First-principles data

1. oxygen vacancy with incorporated hydrogen near the interface between amorphous HfO₂ and the amorphous SiO₂ beneath it, 0.3 Å from interface 1 on the amorphous HfO₂ side: r²SCAN (remark: one site in one model; not checked against measurements) binding energy Eb referenced to an isolated H atom, positive for a bound state, with the defect charge unchanged at +1 4.08 eV, binding energy Eb referenced to an isolated H atom, positive for a bound state, with the defect charge unchanged at 0 1.85 eV
2. Si dangling bond (backed by three O) with added H near the interface of nitrided SiO2 on Si(001), 5.9 Å from interface 1 on the amorphous SiO₂ side: HISS (remark: one site in one model; a lower structure may be missing; the same calculation in HSE06 missed its lab check) binding energy Eb referenced to an isolated H atom, positive for a bound state, with the defect charge unchanged at 0 4.19 eV, hydrogen binding energy referenced to the free atom for a Fermi level at the silicon valence band edge (positive when bound) 3.81 eV, H binding energy with respect to the isolated atom, Fermi energy at the centre of the Si band gap (positive if binding is favourable) 4.19 eV, BE relative to gas-phase atomic H (EC − EF = 0 in Si, positive = favorable binding) 4.19 eV
3. oxygen vacancy with incorporated hydrogen near the interface between amorphous Al₂O₃ and the amorphous SiO₂ beneath it, 1.2 Å from interface 1 on the amorphous Al₂O₃ side: r²SCAN (remark: one site in one model; a nearby site is lower; a lower state of another sort isn't counted; includes a wider rearrangement of the stack; a lower structure may be missing; the passivant doesn't stay bonded at the defect; not checked against measurements) binding energy of H relative to a free H atom (positive if bound), Fermi level at the VBM of amorphous Al₂O₃ 3.53 eV
4. defect complex of Mg_In and H near the interface of amorphous Al₂O₃ on amorphous In₃GaZn₂O₈, 2.4 Å from interface 1 on the amorphous In₃GaZn₂O₈ side: HISS (remark: one site in one model; includes a wider rearrangement of the stack; not checked against measurements) binding energy Eb referenced to an isolated H atom, positive for a bound state, with the defect charge unchanged at +1 3.62 eV, binding energy of H relative to a free H atom (positive if bound), Fermi level at the VBM of amorphous In₃GaZn₂O₈ 5.99 eV, H binding energy with EF at midgap of a-In₃GaZn₂O₈ (free-atom reference, positive = bound) 4.40 eV
5. defect complex of an oxygen vacancy and an added hydrogen atom near the a-SiO₂/a-InGaZnO₄ heterointerface (model 2), 3.4 Å from interface 2 on the amorphous InGaZnO₄ side: r²SCAN (remark: one site in one model; the passivant doesn't stay bonded at the defect; includes a wider rearrangement of the stack; not checked against measurements) binding energy Eb referenced to an isolated H atom, positive for a bound state, with the defect charge unchanged at +1 3.61 eV, E_bind of H (isolated-atom reference, positive = stable against loss of the atom), EF at the amorphous InGaZnO₄ CBM 3.35 eV
6. defect complex of Sn_Zn and H near the interface of amorphous Al₂O₃ on amorphous InGaZn₄O₇, 2.3 Å from interface 1 on the amorphous InGaZn₄O₇ side: r²SCAN (remark: one site in one model; not checked against measurements) binding energy of H relative to a free H atom (positive if bound), Fermi level at the VBM of amorphous InGaZn₄O₇ 3.86 eV, H binding energy with EF at midgap of a-InGaZn₄O₇ (free-atom reference, positive = bound) 3.20 eV, E_bind of H (isolated-atom reference, positive = stable against loss of the atom), EF at the amorphous InGaZn₄O₇ CBM 2.54 eV
7. defect complex of N_O and H near the interface of amorphous HfO₂ on amorphous InGaZn₄O₇, 0.5 Å from interface 1 on the amorphous InGaZn₄O₇ side: r²SCAN (remark: one site in one model; the passivant doesn't stay bonded at the defect; its depth differs with its charge; not checked against measurements) binding energy Eb referenced to an isolated H atom, positive for a bound state, with the defect charge unchanged at +1 3.92 eV, H binding energy with EF at midgap of a-InGaZn₄O₇ (free-atom reference, positive = bound) 4.30 eV
8. regular C-C bond with added H near the interface of SiO2 on the polar faces of 4H-SiC (model 4), 1.1 Å deep in 4H-SiC, interface 1, Si-face (0001) 4H-SiC/SiO₂: HSE (remark: one site in one model; the defect moves or rebonds away from this site; not checked against measurements) binding energy Eb referenced to an isolated H atom, positive for a bound state, with the defect charge unchanged at -1 3.51 eV, BE w.r.t. free H atom (positive = bound, EF at 4H-SiC CB edge) 2.29 eV